TASK gives a regular As-As bond with added 2 H near the interface of Al2O3 on As-terminated In0.5Ga0.5As(001) (1.2 Å below the upper Al2O3/As-terminated In0.5Ga0.5As(001) interface (interface 1), in the In0.5Ga0.5As) (remark: one site in one model; a metastable level in HSE06; includes a wider rearrangement of the stack; the same calculation in HSE06 missed its lab check) a thermodynamic charge-state transition energy (+2/+1) from the valence band top of In0.5Ga0.5As of 0.61 eV.